Simulation summary

compound	system	theory	remark	result
bare cubic TaN(100), distorted	etch step *NH + HCl(g) → Cl (on 1 Ta) + *NH-H (HCl splitting its H-Cl bond; once the site has reacted with 1 HCl), 1.54 nm² cell	r²SCAN+rVV10	the ideal slab's distortion is peculiar to this cell	N-H distance at the transition state (a bond that the reaction forms) 1.52 Å; Cl-H distance at the transition state (a bond that the reaction breaks) 1.43 Å; lower bound on the transition state's imaginary frequency 448 cm-1
H-terminated 4H-SiC(0001) with bilayer steps	reaction NH2(g) + H* → NH3(g) (abstraction by a radical) at a surface C atom at a step's edge, 2.62 nm² cell	r²SCAN+rVV10	-	N-H distance at the transition state (a bond that the reaction forms) 1.36 Å; C-H distance at the transition state (a bond that the reaction breaks) 1.27 Å; lower bound on the transition state's imaginary frequency 1300 cm-1
clean (110) facet of Ta	reaction aniline → NHPh* + H* (by N-H scission), 1.23 nm² cell	r²SCAN+rVV10	-	N-H distance at the transition state (a bond that the reaction breaks) 1.35 Å; lower bound on the transition state's imaginary frequency 1381 cm-1
clean (110) facet of W	reaction pyrrole → NC4H4* + H* (by N-H scission), 1.13 nm² cell	r²SCAN+rVV10	-	N-H distance at the transition state (a bond that the reaction breaks) 1.37 Å; lower bound on the transition state's imaginary frequency 1362 cm-1